Relaxed structures from a DFT study of interstitial Ru inside the layer in free-standing monolayer 2H-WS2

They can include metastable forms and reference structures, such as a clean host or a free molecule. Learned potentials proposed many of the starting structures, and made any amorphous part.

A slab (RuS72W36, charge -2, net moment 2 μB), relaxed in r2SCAN+rVV10:
109
Lattice="19.0199 0 0 -9.5099 16.4717 0 0 0 19" pbc="T T F"
S 0.012 2.234 7.501
S 6.344 1.837 7.839
S 9.514 1.849 7.834
S 4.779 4.595 7.843
S 14.25 4.584 7.849
S -1.62 4.67 7.798
S 1.631 4.694 7.786
S -3.189 7.347 7.849
S 0.002 7.37 7.816
S 3.198 7.361 7.848
S -1.589 10.07 7.842
S 1.594 10.073 7.844
S 0.001 12.797 7.831
S -1.579 15.546 7.82
S 1.579 15.545 7.829
S 3.192 1.77 7.858
S 12.686 1.829 7.852
S 15.85 1.753 7.886
S 7.938 4.607 7.864
S 11.091 4.602 7.867
S 6.372 7.361 7.903
S 9.512 7.37 7.932
S 12.653 7.353 7.902
S -4.767 10.063 7.904
S 4.773 10.077 7.912
S -6.316 12.771 7.948
S -3.165 12.793 7.867
S 3.17 12.795 7.884
S -4.751 15.524 7.913
S 4.744 15.509 7.919
S 7.965 10.131 8.012
S 11.051 10.126 8.006
S 6.326 12.795 7.975
S -7.845 15.442 8.04
S 9.498 12.915 8.21
S 7.927 15.525 8.192
Ru 0.15 0.428 9.009
W -1.542 2.816 9.304
W 1.574 2.842 9.287
W 9.505 0.001 9.382
W 4.756 2.757 9.395
W 7.928 2.756 9.402
W 11.098 2.753 9.407
W 14.274 2.754 9.41
W -3.179 5.516 9.399
W 0.005 5.541 9.356
W 3.191 5.528 9.394
W 6.346 5.502 9.429
W 9.514 5.503 9.447
W 12.68 5.498 9.432
W -4.745 8.229 9.448
W -1.581 8.245 9.401
W 1.585 8.247 9.402
W -3.143 10.967 9.436
W 0.001 10.973 9.404
W 3.141 10.967 9.445
W -1.563 13.719 9.4
W 1.557 13.718 9.408
W -3.127 16.468 9.401
W 3.128 16.458 9.417
W 4.751 8.237 9.451
W 11.097 8.25 9.509
W 7.927 8.253 9.511
W -6.294 10.954 9.528
W 6.298 10.964 9.541
W -4.696 13.672 9.488
W 4.692 13.677 9.513
W -6.289 16.43 9.514
W 9.51 11.021 9.629
W 6.21 16.429 9.564
W -7.681 13.632 9.711
W 7.688 13.646 9.742
W 9.53 15.443 10.688
S 0.014 1.877 10.838
S 3.128 1.884 10.934
S -1.567 4.596 10.915
S 1.583 4.606 10.915
S 6.342 1.84 10.955
S 9.509 1.83 10.954
S 12.678 1.839 10.965
S 15.907 1.886 10.954
S 4.75 4.576 10.967
S 7.924 4.567 10.986
S 11.102 4.565 10.988
S 14.278 4.575 10.975
S -3.143 7.313 10.982
S 0.002 7.324 10.955
S 3.15 7.319 10.982
S 6.322 7.303 11.025
S 9.513 7.302 11.049
S 12.704 7.301 11.024
S -4.681 10.018 11.033
S 1.556 10.049 10.985
S 4.684 10.022 11.042
S -1.559 10.051 10.981
S -3.081 12.787 11.006
S -0.006 12.8 10.969
S 3.071 12.782 11.019
S -4.615 15.554 11.005
S -1.554 15.556 10.957
S 1.537 15.556 10.963
S 7.896 10.046 11.124
S 11.131 10.045 11.118
S 4.574 15.534 11.059
S -6.114 12.673 11.178
S 6.12 12.682 11.201
S 9.514 12.873 11.237
S -7.362 15.331 11.499
S 7.381 15.384 11.499

A slab (RuS72W36, charge -2, net moment 2 μB), relaxed in rev-vdW-DF2:
109
Lattice="19.0394 0 0 -9.5197 16.4886 0 0 0 19" pbc="T T F"
S 0.003 2.224 7.485
S 6.347 1.839 7.824
S 12.696 1.837 7.83
S 9.521 1.854 7.815
S 4.779 4.599 7.833
S 14.264 4.595 7.836
S -1.622 4.667 7.791
S 1.628 4.682 7.782
S -3.192 7.351 7.843
S 0.002 7.369 7.81
S 3.198 7.36 7.842
S -1.591 10.076 7.833
S 1.597 10.078 7.833
S 0.003 12.806 7.814
S -1.579 15.56 7.802
S 1.582 15.56 7.807
S 3.186 1.769 7.851
S 15.86 1.764 7.861
S 7.942 4.615 7.852
S 11.101 4.613 7.853
S 6.378 7.37 7.894
S 9.52 7.381 7.921
S 12.665 7.365 7.893
S -4.773 10.075 7.896
S 4.779 10.084 7.901
S -6.33 12.787 7.936
S -3.17 12.804 7.856
S 3.176 12.807 7.865
S -4.756 15.536 7.896
S 4.757 15.531 7.898
S 7.977 10.144 8
S 11.061 10.14 7.996
S 6.341 12.803 7.952
S -7.86 15.465 8.022
S 7.91 15.514 8.103
S 9.516 12.938 8.198
Ru 0.087 0.394 8.986
W -1.55 2.804 9.307
W 1.556 2.822 9.297
W 9.518 0.002 9.375
W 4.759 2.76 9.396
W 7.934 2.759 9.398
W 11.107 2.758 9.4
W 14.283 2.76 9.403
W -3.183 5.515 9.404
W 0.003 5.536 9.364
W 3.19 5.522 9.401
W 6.349 5.508 9.432
W 9.522 5.51 9.447
W 12.691 5.506 9.433
W -1.583 8.249 9.407
W 1.586 8.251 9.407
W -3.146 10.978 9.438
W 0.003 10.983 9.405
W 3.147 10.98 9.443
W -1.56 13.733 9.396
W 1.56 13.733 9.4
W -3.128 16.483 9.395
W 3.133 16.48 9.403
W -4.75 8.239 9.453
W 4.753 8.244 9.455
W 7.936 8.264 9.514
W 11.105 8.262 9.512
W -6.302 10.968 9.532
W 6.308 10.975 9.539
W -4.706 13.687 9.488
W 4.708 13.693 9.501
W -6.29 16.446 9.514
W 6.251 16.455 9.536
W 9.52 11.038 9.63
W -7.691 13.66 9.712
W 7.701 13.672 9.729
W 9.537 15.491 10.727
S 0.005 1.833 10.879
S 3.128 1.882 10.948
S -1.569 4.587 10.934
S 1.577 4.594 10.935
S 6.349 1.838 10.964
S 9.519 1.831 10.96
S 12.689 1.84 10.969
S 15.911 1.883 10.962
S 4.754 4.576 10.984
S 7.93 4.57 10.997
S 11.111 4.569 10.999
S 14.287 4.577 10.988
S -3.147 7.316 10.999
S 0.001 7.325 10.973
S 3.151 7.32 11
S 6.328 7.311 11.04
S 12.714 7.31 11.039
S -4.686 10.031 11.049
S -1.558 10.061 10.996
S 1.56 10.06 10.999
S -3.082 12.803 11.017
S -0.001 12.815 10.98
S 3.082 12.802 11.024
S -4.613 15.568 11.016
S -1.551 15.573 10.964
S 1.546 15.574 10.966
S 4.597 15.561 11.043
S 9.521 7.31 11.064
S 4.69 10.036 11.054
S 7.904 10.062 11.138
S 11.14 10.061 11.134
S -6.125 12.692 11.195
S 6.132 12.701 11.207
S 9.524 12.903 11.249
S -7.357 15.363 11.515
S 7.375 15.401 11.505
